DFT results

## diamond cubic Si, Zn–O defect pair (Zn_Si–O_i), spin-polarized, total moment 0 μB at charge state 0 and 1 μB at charge state -1, not the lowest-energy structure but a metastable one at charge state 0
r2SCAN results
remark: this method missed its lab check
trap level Et − Ev (0/−): 0.44 eV
trap depth Ec − Et (0/−): 0.33 eV

## wurtzite BeO (P63mc), S migration by the vacancy mechanism, path: the lowest for long-range travel within one plane, on O's site, paired with a vacancy of O, charge +2
HSE06 results
remark: a rival form or path lies close; not checked against measurements
ΔP_min, lowest principal value of the transition-state elastic dipole tensor less the orientational average of the ground-state one (P > 0 for expansion): -8.7 eV
middle principal value of the elastic dipole difference between the transition state and the orientational average of the ground state, positive for expansion: 1.6 eV
ΔP_max, largest principal elastic dipole of the transition state after subtracting the orientation-averaged ground-state dipole (positive for dilatation of the crystal): 11.3 eV

## a-SiO2 surface at a coverage of 4.1 OH/nm², band of the bend of OH bonded to Si (the lower in wavenumber of 2 such; 2 modes per cell) at the reacting site before the step O-H* + O-HfCl3* → (O)2HfCl2* + HCl (earlier: HfCl4 binds at O-H and loses Cl as HCl), computational cell 1.5 nm² in area
rev-vdW-DF2 results
remark: not checked against measurements; one small patch, and a learned potential made the glass
out-of-plane IR intensity per cell: 21 km/mol

## NiSi (Pnma), free-standing [010] nanowire (d = 2.04 nm), modeled as a periodic Ni46Si46 cell of 92 atoms
PBEsol on rescaled r2SCAN geometries results
density of states at the Fermi level: 0.428 states/(eV atom)

## 2H-MoS2 (P63/mmc), C–Ti defect pair (C_S–Ti_Mo), 2H polytype, at the measured lattice, charge 0, atom: Ti with 1 C at 2.05 Å and 5 S at 2.38 to 2.43 Å, part of the defect
r2SCAN results
QTAIM atomic charge of Ti in the ground state: 1.64 e

## aqueous H2O2/HF oxidation of the edge SiH2-Si bond on an H-terminated Si10 cage representing Si(100), extra explicit H2O: 3, etchant: 1 M and preassociated, oxidation: single-step
ωB97M-V/SMD//B3LYP-D4 results
remark: this method missed its lab check
electronic complexation energy (reactant complex minus separated reactants): -24.2 kJ/mol
electronic energy of the transition state relative to the separated reactants (2 Si-O bonds form, Si-Si breaks, O-O breaks and 4 H transfers): 74.1 kJ/mol
product complex (PC) electronic energy relative to infinitely separated reactants: -495.8 kJ/mol

## O-deficient site (V_O) with added H close to the a-HfO2/a-InGaZnO4 interface, 1.9 angstroms inside the HfO2 (amorphous) from interface 1
HISS results
remark: one site in one model; includes a wider rearrangement of the stack; a lower structure may be missing; the passivant doesn't stay bonded at the defect; not checked against measurements
passivation energy with respect to molecular H2 for EF at midgap of amorphous InGaZnO4 (exothermic < 0): -2.61 eV

## the gas-phase protolysis RhClF2 + HF → RhF3 + HCl
collision-limit rate theory on PW6B95-D3(BJ)//ωB97X-D3(BJ) results
remark: the same calculation in ωB97M-V missed its lab check on rates; no saddle was found, and the real rate may be far lower
log10 rate constant (upper bound, cm3 molecule-1 s-1, 100 °C, high-P limit): -21.5
log10 rate constant (upper bound, cm3 molecule-1 s-1, 200 °C, high-P limit): -18.8
log10 rate constant (upper bound, cm3 molecule-1 s-1, 300 °C, high-P limit): -17.1
log10 rate constant (upper bound, cm3 molecule-1 s-1, 400 °C, high-P limit): -15.9

## Ca adatom on a free-standing 1T-SnS2 monolayer with a nearest-neighbour S divacancy across the layer, one vacancy in the top and one in the bottom face, at the first-order saddle point of the penetration path
r2SCAN+rVV10 results
distance from the sheet's mid-plane: 0.29 angstrom
QB(Ca): 1.47 e
atomic moment of calcium by Hirshfeld analysis: 0.00 Bohr magnetons
N↑ − N↓: 0.0 Bohr magnetons
shortest Ca-S distance: 2.63 angstrom
shortest Ca-Sn distance: 3.15 angstrom

## SiH2(CH3)2 adsorbed on the W (110) facet
r2SCAN+rVV10//rev-vdW-DF2 results
remark: the same calculation in rev-vdW-DF2 missed its lab check on binding energies
harmonic Gibbs free energy of adsorption at 10 Pa and 200 °C: -1.51 eV
harmonic Gibbs free energy of adsorption at 10 Pa and 300 °C: -1.25 eV
harmonic Gibbs free energy of adsorption at 10 Pa and 400 °C: -0.99 eV

## monoclinic HfO2 (P21/c), Ca on Hf's site next to a vacancy of O, in its lowest form at each charge
r2SCAN results
remark: the supercell may bias an open shell's anisotropy; not checked against measurements
lowest principal value of the defect elastic dipole, q = -1, Fermi energy at the valence-band maximum (expansion positive): 4.3 eV
intermediate principal component of the defect elastic dipole in charge state -1, Fermi energy at the valence-band maximum, positive for a defect that expands the host: 5.9 eV
elastic dipole tensor, max. principal value (q = -1, EF at VBM, > 0 for expansion): 11.3 eV

## cubic Y2O3 (Ia-3), H interstitial defect, net spin moment: 0 μB for charge +1, 1 μB for charge 0
r2SCAN results
remark: one charge is never the lowest (negative U); the host also self-traps holes; such energies were too low in their lab check
vertical emission energy for radiative hole capture at charge state 0: 3.01 eV